compound & symmetry & system & functional & remark & result \\
\hline
zirconium titanium selenide ZrTi2Se6 & - & 2D sheet & HSE06 hybrid DFT & - & theoretical largest E_g near the Fermi energy 0.525 eV; theoretical HOMO-LUMO energy gap ΔE_HL 0.525 eV \\
YAl3N4 & Pm-3m & - & TPSS & doubtful: it includes the strain energy of another functional's geometry & YN–AlN mixing energy (Fm-3m endmembers as reference) 456.7 meV atom⁻¹ \\
yttrium zirconium arsenide Y2ZrAs3 & I4/mmm & - & mBEEF & - & DOS within ~0.2 eV of E_F 0.281 states/eV per atom \\
CdZnSnPbAs4 & I-4 & - & PBEsol+D3(BJ) & doubtful: it includes the strain energy of another functional's geometry & CdZnSn2As4–CdZnPb2As4 mixing energy (I-4 endmembers as reference) 2.797 meV atom⁻¹ \\
magnesium mercury zinc sulfide MgHg3Zn2S6 & Cm & As_S center (next to 2 Hg and 2 Zn), 1 in 18 & HISS & - & theoretical largest E_g near the Fermi energy 0.863 eV; total spin magnetic moment of the cell 1 μB; maximum atom-resolved spin moment 0.250 μB \\
Ir2Ag3PtNi2Al8 & Amm2 & - & r2SCAN meta-GGA & - & formation energy -0.53 eV atom⁻¹ \\
Zr4V4RuNi3 intermetallic & Amm2 & Ru_Zr^0 center (next to 6 Ni, 1 Ru, 5 V and 4 Zr), 36-atom cell & r2SCAN+rVV10 & - & DOS within ~0.4 eV of E_F 1.011 states/eV per atom \\
Li3LaAg2Au2 intermetallic & C2/m & - & DFT (PBEsol) & - & DOS within ~0.4 eV of E_F 0.408 states/eV per atom; Li3LaAg4–Li3LaAu4 mixing energy (R-3m endmembers as reference) -42.78 meV atom⁻¹ \\
magnesium zinc sulfide MgZn2S3 & I-4m2 & V_Mg^0 center, 30-atom cell & HSE06 hybrid DFT & - & theoretical largest E_g near the Fermi energy 2.878 eV; theoretical HOMO-LUMO energy gap ΔE_HL 0.177 eV; total spin magnetic moment of the cell 2 μB; maximum atom-resolved spin moment 0.303 μB \\
Ba5AuAg4 intermetallic & P4/mmm & (110) slab, 8.5 Å film & HISS & doubtful: it includes the strain energy of another functional's geometry & surface energy γ 0.43 J/m² \\
Y6RuGa2 & P31m & neutral Ru-on-Y antisite (12-fold site), 27-atom cell & r2SCAN meta-GGA & doubtful: the average over energy may be far from the value at the Fermi level itself, and can even change the other way & DOS within ~0.4 eV of E_F 0.851 states/eV per atom \\
LaHfGe3 & P63/mmc & (11-20) surface, 9.6 Å film & r2SCAN meta-GGA & - & surface energy γ 1.36 J/m² \\